DFT results

alpha-Al2O3 in R-3c, Ir on Al's site, net spin 2 μB at charge +2 and 1 μB at charge +1 | DD-r2SCAN + one-dimensional multiphonon theory with HSE06 coupling (remark: from an extrapolated curve; such values missed their lab check badly, and real capture can be far faster) | hole capture cross section by direct multiphonon emission at 300 K for the defect in charge state +1: 1.3e-20 cm²
monoclinic hafnium oxide in P2₁/c, vanadium substitutional on Hf, overall spin moment 1 μB when the defect charge is 0, 2 μB when it is -1 | HSE06 + one-dimensional multiphonon theory (remark: from an extrapolated curve; depends on where the coupling is taken; such values missed their lab check badly, and real capture can be far faster) | electron trapping cross-section at 300 K, direct multiphonon mechanism, trap charge 0 before capture: 1.1e-22 cm² | electron trapping cross-section at 150 K, direct multiphonon mechanism, trap charge 0 before capture: 1.3e-23 cm² | electron trapping cross-section at 450 K, direct multiphonon mechanism, trap charge 0 before capture: 1.4e-21 cm² | direct multiphonon rate coefficient for electron capture at T = 300 K into the defect with initial charge q = 0: 1e-15 cm³/s | activation energy of the electron capture cross-section near 300 K, charge state 0: 0.14 eV
zinc-blende GaAs in F-43m, Si on Ga's site next to a vacancy of As, net spin 0 μB at charge +2 and 1 μB at charge +1, in a metastable form at charge +2 | r2SCAN + one-dimensional multiphonon theory with HSE06 coupling (remark: one charge is never the lowest (negative U); the pair isn't bound at some charges; one vibration describes it poorly; such values missed their lab check badly, and real capture can be far faster) | hole capture cross section by direct multiphonon emission at 300 K for the defect in charge state +1: 3.8e-16 cm²
monoclinic ZrO2 in P21/c, interstitial F, net spin 2 μB at charge +1 and 1 μB at charge 0, in a metastable form at charge +1 | DD-r2SCAN + one-dimensional multiphonon theory with HSE06 coupling (remark: the same atoms are lower as another defect; the carrier changes its orbital on the way; the host also self-traps holes; from an extrapolated curve; near or past the s-wave limit, so it only shows fast capture; such values missed their lab check badly, and real capture can be far faster) | hole capture cross section by direct multiphonon emission at 300 K for the defect in charge state 0: 4.4e-14 cm²
InGaZnO4 in P2/m, Hf on In's site next to a vacancy of O, with its cations ordered, on the In site with 6 O neighbours at a mean 2.19 Å and the O site with 1 Ga + 3 In neighbours at a mean 2.15 Å, net spin 0 μB at charge +3 and 1 μB at charge +2 | HSE06 + one-dimensional multiphonon theory (remark: one charge is never the lowest (negative U); the pair isn't bound at some charges; from an extrapolated curve; near or past the s-wave limit, so it only shows fast capture; such values missed their lab check badly, and real capture can be far faster) | electron trapping cross-section at 300 K, direct multiphonon mechanism, trap charge +3 before capture: 8.6e-13 cm² | electron trapping cross-section at 150 K, direct multiphonon mechanism, trap charge +3 before capture: 4.5e-13 cm² | electron trapping cross-section at 450 K, direct multiphonon mechanism, trap charge +3 before capture: 1.1e-12 cm² | direct multiphonon rate coefficient for electron capture at T = 300 K into the defect with initial charge q = +3: 2e-05 cm³/s | activation energy of the electron capture cross-section near 300 K, charge state +3: 0.02 eV
4H-SiC in P63mc, Be on C's site, on the quasi-cubic site of C, net spin 1 μB at charge -1 and 0 μB at charge -2 | HSE06 + one-dimensional multiphonon theory (remark: the same atoms are lower as another defect; such values missed their lab check badly, and real capture can be far faster) | electron trapping cross-section at 300 K, direct multiphonon mechanism, trap charge -1 before capture: 1.4e-20 cm² | electron trapping cross-section at 150 K, direct multiphonon mechanism, trap charge -1 before capture: 3e-21 cm² | electron trapping cross-section at 450 K, direct multiphonon mechanism, trap charge -1 before capture: 3.4e-20 cm² | direct multiphonon rate coefficient for electron capture at T = 300 K into the defect with initial charge q = -1: 2.7e-13 cm³/s | activation energy of the electron capture cross-section near 300 K, charge state -1: 0.06 eV
α-quartz silica in P3₂21, Os substitutional on Si, net magnetization 0 μB (q = 0), 1 μB (q = -1), metastable geometry for q = -1 | r2SCAN + one-dimensional multiphonon theory with HSE06 coupling (remark: the spin is unsure; a lower electronic state was found; the carrier changes its orbital on the way; a real capture probably passes through an excited state; from an extrapolated curve; depends on where the coupling is taken; such values missed their lab check badly, and real capture can be far faster) | electron trapping cross-section at 300 K, direct multiphonon mechanism, trap charge 0 before capture: 4.3e-17 cm²
wurtzite AlN in P63mc, C on N's site, net spin 1 μB at charge 0 and 0 μB at charge -1 | DD-r2SCAN + one-dimensional multiphonon theory with HSE06 coupling (remark: this level is far from its measurements; from an extrapolated curve; other routes probably dominate; near or past the s-wave limit, so it only shows fast capture; such values missed their lab check badly, and real capture can be far faster) | hole capture cross section by direct multiphonon emission at 300 K for the defect in charge state -1: 7.6e-18 cm²
hexagonal lanthanum oxide in P3̄m1, missing La atom, net magnetization 1 μB (q = 0), 0 μB (q = -1), metastable geometry for q = 0 | HISS + one-dimensional multiphonon theory with HSE06 coupling (remark: the same atoms are lower as another defect; the host also self-traps holes; from an extrapolated curve; other routes probably dominate; near or past the s-wave limit, so it only shows fast capture; such values missed their lab check badly, and real capture can be far faster) | hole capture cross section by direct multiphonon emission at 300 K for the defect in charge state -1: 2.9e-14 cm²
sinoite (disilicon dinitride oxide), missing O atom, overall spin moment 0 μB when the defect charge is +2, 1 μB when it is +1 | r2SCAN + one-dimensional multiphonon theory with HSE06 coupling (remark: one charge is never the lowest (negative U); from an extrapolated curve; other routes probably dominate; such values missed their lab check badly, and real capture can be far faster) | electron trapping cross-section at 300 K, direct multiphonon mechanism, trap charge +2 before capture: 1.9e-19 cm²
c-silicon, substitutional Ta, overall spin moment 1 μB when the defect charge is 0, 2 μB when it is -1 | HISS + one-dimensional multiphonon theory with HSE06 coupling (remark: other routes probably dominate; such values missed their lab check badly, and real capture can be far faster) | electron trapping cross-section at 300 K, direct multiphonon mechanism, trap charge 0 before capture: 4.6e-22 cm²
beta-silicon nitride, O-H pair (Oᵢ–Hᵢ), net magnetization 1 μB (q = 0), 0 μB (q = -1), metastable geometry for q = 0 | HSE06 + one-dimensional multiphonon theory (remark: one charge is never the lowest (negative U); from an extrapolated curve; near or past the s-wave limit, so it only shows fast capture; such values missed their lab check badly, and real capture can be far faster) | hole capture cross section by direct multiphonon emission at 300 K for the defect in charge state -1: 1.2e-13 cm² | hole capture cross section by direct multiphonon emission at 150 K for the defect in charge state -1: 2.7e-13 cm² | hole capture cross section by direct multiphonon emission at 450 K for the defect in charge state -1: 7.5e-14 cm² | nonradiative hole capture coefficient at 300 K, direct multiphonon emission, for a centre initially in charge state -1: 1.4e-06 cm³/s | activation energy of the hole capture cross section near 300 K for charge state -1: -0.03 eV
hexagonal gallium nitride, Co substitutional on Ga, overall spin moment 4 μB when the defect charge is 0, 3 μB when it is -1 | HSE06 + one-dimensional multiphonon theory (remark: other routes probably dominate; depends on where the coupling is taken; such values missed their lab check badly, and real capture can be far faster) | electron trapping cross-section at 300 K, direct multiphonon mechanism, trap charge 0 before capture: 1.7e-22 cm² | electron trapping cross-section at 150 K, direct multiphonon mechanism, trap charge 0 before capture: 1.2e-22 cm² | electron trapping cross-section at 450 K, direct multiphonon mechanism, trap charge 0 before capture: 4.2e-22 cm² | direct multiphonon rate coefficient for electron capture at T = 300 K into the defect with initial charge q = 0: 4.4e-15 cm³/s | activation energy of the electron capture cross-section near 300 K, charge state 0: 0.04 eV
CuAu-I ordered In₀.₅Ga₀.₅As in P4̄m2, Tc substitutional on Ga, overall spin moment 1 μB when the defect charge is +1, 0 μB when it is 0 | DD-r2SCAN + one-dimensional multiphonon theory with HSE06 coupling (remark: other routes probably dominate; such values missed their lab check badly, and real capture can be far faster) | electron trapping cross-section at 300 K, direct multiphonon mechanism, trap charge +1 before capture: 6.5e-24 cm² | hole capture cross section by direct multiphonon emission at 300 K for the defect in charge state 0: 1.8e-20 cm²
monoclinic ordered Hf₀.₅Zr₀.₅O₂ in Pc, missing O atom, O site, CN = 2 Hf + 2 Zr, ⟨d⟩ = 2.19 Å, M = 1 μB (q = +1) and 0 μB (q = 0), metastable geometry for q = +1 | HISS + one-dimensional multiphonon theory with HSE06 coupling (remark: other routes probably dominate; such values missed their lab check badly, and real capture can be far faster) | electron trapping cross-section at 300 K, direct multiphonon mechanism, trap charge +1 before capture: 8.1e-17 cm²
ZB indium phosphide, missing P atom, overall spin moment 0 μB when the defect charge is +3, 1 μB when it is +2 | HSE06 + one-dimensional multiphonon theory (remark: one charge is never the lowest (negative U); other routes probably dominate; such values missed their lab check badly, and real capture can be far faster) | hole capture cross section by direct multiphonon emission at 300 K for the defect in charge state +2: 3.5e-19 cm² | hole capture cross section by direct multiphonon emission at 150 K for the defect in charge state +2: 1.1e-19 cm² | hole capture cross section by direct multiphonon emission at 450 K for the defect in charge state +2: 5.4e-19 cm² | nonradiative hole capture coefficient at 300 K, direct multiphonon emission, for a centre initially in charge state +2: 4.9e-12 cm³/s | activation energy of the hole capture cross section near 300 K for charge state +2: 0.03 eV
β-gallium oxide in C2/m, H-vacancy pair (Hᵢ–v_O), O site in a shell of 3 Ga, mean radius 1.91 Å, charge states +2 and +1 with net moments of 1 μB and 0 μB respectively, the +1 state being metastable | HSE06 + one-dimensional multiphonon theory (remark: one charge is never the lowest (negative U); the pair isn't bound at some charges; the host also self-traps holes; the repulsion is overstated; such values missed their lab check badly, and real capture can be far faster) | hole capture cross section by direct multiphonon emission at 300 K for the defect in charge state +1: 2.5e-22 cm² | hole capture cross section by direct multiphonon emission at 150 K for the defect in charge state +1: 2.6e-24 cm² | hole capture cross section by direct multiphonon emission at 450 K for the defect in charge state +1: 3e-21 cm² | nonradiative hole capture coefficient at 300 K, direct multiphonon emission, for a centre initially in charge state +1: 1.5e-15 cm³/s | activation energy of the hole capture cross section near 300 K for charge state +1: 0.17 eV